Computed values

compound	space group	method	result
CeBi2NpO8	P-1	r2SCAN meta-GGA	electron density of states mass 5.3 m_e; effective density of conduction states at 300 K 3.1e+20 per cm³; distance to the next conduction band of its spin 0.12 eV; distance to the conduction bottom of the other spin 0.25 eV; hole mass 2.6 m_e; hole density of states mass 3.0 m_e
LiPbBrF2	Cmcm	r2SCAN meta-GGA	electron density of states mass 1.0 m_e; effective density of conduction states at 300 K 2.7e+19 per cm³; distance to the next conduction band 0.38 eV; hole mass 2.1 m_e; hole density of states mass 4.1 m_e; effective density of valence states at 300 K 2.1e+20 per cm³
RbCdP	P6_3/mmc	r2SCAN+rVV10	electron density of states mass 0.11 m_e; effective density of conduction states at 300 K 8.9e+17 per cm³; distance to the next conduction band 0.59 eV; hole mass 0.41 m_e; hole density of states mass 1.1 m_e; effective density of valence states at 300 K 2.9e+19 per cm³
TlCm3O6	Cmc2_1	r2SCAN meta-GGA	electron density of states mass 0.44 m_e; effective density of conduction states at 300 K 7.3e+18 per cm³; distance to the next conduction band of its spin 0.41 eV; hole mass 8.9 m_e; hole density of states mass 5.3 m_e; effective density of valence states at 300 K 3e+20 per cm³
La2CrTaN5	P2_1	r2SCAN meta-GGA	electron density of states mass 0.96 m_e; effective density of conduction states at 300 K 2.4e+19 per cm³; distance to the next conduction band of its spin 0.50 eV; hole mass 4.5 m_e; hole density of states mass 6.1 m_e; effective density of valence states at 300 K 3.7e+20 per cm³
BiNiIrO6	P42nm	r2SCAN+U	electron density of states mass 0.55 m_e; effective density of conduction states at 300 K 1e+19 per cm³; distance to the next conduction band of its spin 0.06 eV; hole mass 9.4 m_e; hole density of states mass 9.3 m_e; effective density of valence states at 300 K 7.1e+20 per cm³
K8OBr3Cl3	R-3m	r2SCAN+rVV10	electron density of states mass 0.55 m_e; effective density of conduction states at 300 K 1e+19 per cm³; distance to the next conduction band 1.56 eV; hole density of states mass 31 m_e; effective density of valence states at 300 K 4.2e+21 per cm³; distance to the next valence band 0.00 eV
ZnAl2SiO6	C2/c	r2SCAN meta-GGA	electron density of states mass 0.53 m_e; effective density of conduction states at 300 K 9.7e+18 per cm³; distance to the next conduction band 2.24 eV; hole mass 3.4 m_e; hole density of states mass 7.6 m_e; effective density of valence states at 300 K 5.3e+20 per cm³
Tl2TiF6	P-3m1	r2SCAN meta-GGA	electron density of states mass 16 m_e; effective density of conduction states at 300 K 1.5e+21 per cm³; distance to the next conduction band 0.00 eV; hole mass 1.8 m_e; hole density of states mass 4.6 m_e; effective density of valence states at 300 K 2.5e+20 per cm³
CsCdHSe2	Cmme	r2SCAN+rVV10	electron density of states mass 0.24 m_e; effective density of conduction states at 300 K 3e+18 per cm³; distance to the next conduction band 0.95 eV; hole mass 1.1 m_e; hole density of states mass 1.8 m_e; effective density of valence states at 300 K 6.1e+19 per cm³
AgNpSbS4	Imma	r2SCAN+rVV10	electron density of states mass 11 m_e; effective density of conduction states at 300 K 8.6e+20 per cm³; distance to the next conduction band of its spin 0.00 eV; hole mass 0.47 m_e; hole density of states mass 0.46 m_e; effective density of valence states at 300 K 7.7e+18 per cm³
KTaB2O6	Pmn2_1	r2SCAN meta-GGA	electron density of states mass 1.5 m_e; effective density of conduction states at 300 K 4.8e+19 per cm³; distance to the next conduction band 0.18 eV; hole mass 2.5 m_e; hole density of states mass 7.1 m_e; effective density of valence states at 300 K 4.7e+20 per cm³
ordered Rb0.5Li3.5SiO4	C2/m	r2SCAN meta-GGA	electron density of states mass 0.57 m_e; effective density of conduction states at 300 K 1.1e+19 per cm³; distance to the next conduction band 1.12 eV; hole mass 8.8 m_e; hole density of states mass 10 m_e; effective density of valence states at 300 K 8.2e+20 per cm³
cubic Y2O3	Ia-3	r2SCAN meta-GGA	electron density of states mass 0.56 m_e; effective density of conduction states at 300 K 1.1e+19 per cm³; distance to the next conduction band 0.47 eV; hole mass 4.6 m_e; hole density of states mass 13 m_e; effective density of valence states at 300 K 1.1e+21 per cm³
Na3Y3TcO8	R-3m	r2SCAN meta-GGA	electron density of states mass 5.2 m_e; effective density of conduction states at 300 K 3e+20 per cm³; distance to the next conduction band of its spin 0.07 eV; hole mass 3.1 m_e; hole density of states mass 4.2 m_e; effective density of valence states at 300 K 2.2e+20 per cm³
RbPbLaCl6	P-31c	r2SCAN+rVV10	electron density of states mass 34 m_e; effective density of conduction states at 300 K 5e+21 per cm³; distance to the next conduction band 0.00 eV; hole mass 19 m_e; hole density of states mass 19 m_e; effective density of valence states at 300 K 2.2e+21 per cm³